Calculated properties

Formula; Symmetry; Functional; Remark; E_f [eV atom⁻¹]
orthorhombic Co3 Pt5; Pmm2; PBEsol; -; 0.02
trigonal S2 Sn1 Ta1 Te2; P3m1; r2SCAN+D3(BJ); -; -0.47
orthorhombic C2 Si1 Zr1; Pmc2₁; MS1; doubtful: it includes the strain energy of another functional's geometry; -0.12
monoclinic Br4 P3 Sb1 Zn4; Cm; rev-vdW-DF2; -; -0.60
Nb3Mo2Al; P4/mmm; rSCAN; doubtful: it includes the strain energy of another functional's geometry; -0.18
tetragonal Fe1 Hf1 Ru1 Ti1; P4mm; PET-OMat-S (machine-learned potential); -; -0.53
Hf2Fe7; C2/m; OFR2; doubtful: it includes the strain energy of another functional's geometry; -0.19
trigonal Cu1 In2 Ni2 Pd1; P3m1; vdW-DF2; doubtful: it includes the strain energy of another functional's geometry; 0.08
In2AlGa5P6Sb2; Pm; PBEsol+D3(BJ); doubtful: it includes the strain energy of another functional's geometry; -0.17
tetragonal Ga2 Se1 Si1; I4̄2d; LDA; -; -0.24
triclinic ordered Hf₀.₂₅Zr₀.₇₅O₂; P1; r2SCAN; -; -3.82
Hf3Zr2RuN6; P3m1; PET-OMAD-S (machine-learned potential); -; -1.42
tetragonal Mn1 Ni6 Zr1; P4/mmm; AM05; doubtful: it includes the strain energy of another functional's geometry; -0.24
rhombohedral Cd1 F6 Sn1; R3̄; RPA@r2SCAN; doubtful: it includes the strain energy of another functional's geometry; -2.54
rhombohedral Ca2 Ir3 Pb1; R3̄m; WC; doubtful: it includes the strain energy of another functional's geometry; -0.25
orthorhombic B4 Cr2 Mn1; Immm; r2SCAN; -; -0.31
Sc7BiO4Te8; I4mm; SevenNet-l3i5 (machine-learned potential); -; -1.66
rhombohedral K1 Sb1 Se1 Te1; R3m; PET-OMAD-S (machine-learned potential); -; -0.59
rhombohedral ordered Hg₀.₂Cd₀.₈S₀.₂Se₀.₈; R3m; PET-MAD-S 1.6 (machine-learned potential); -; -0.67
rhombohedral Cd1 S1 Sn1 Te1; R3m; r2SCAN; -; -0.40
trigonal Cu2 Ga2 Sn1; P3̄m1; HSE06; -; 0.05
trigonal Hf2 S4 Te2 Zr1; P3̄m1; HSE06; doubtful: it includes the strain energy of another functional's geometry; -1.47
tetragonal Fe2 Rh1 Zr3; P4/mmm; PBEsol; -; -0.42
orthorhombic B1 C3 Os2; Fmm2; LDA; doubtful: it includes the strain energy of another functional's geometry; 0.56
HfTiAsB; P63mc; OFR2; -; -0.85
orthorhombic ordered GaP₀.₂₅As₀.₂₅Sb₀.₅; Amm2; WC; -; -0.19
Bi2In2Te3S3; Pm; r2SCAN+rVV10; -; -0.44
Y3Co2Zn4; P-6; AM05; doubtful: it includes the strain energy of another functional's geometry; -0.24
CoCu4Al5; C2/m; HSE06; -; -0.21
FePtNi; Amm2; TM; doubtful: it includes the strain energy of another functional's geometry; -0.16
hexagonal Ge2 Mn3 Sn1; P6/mmm; HSE06; doubtful: it includes the strain energy of another functional's geometry; 0.27
tetragonal Fe2 Sc1 Ti1; P4/mmm; PBEsol; -; -0.28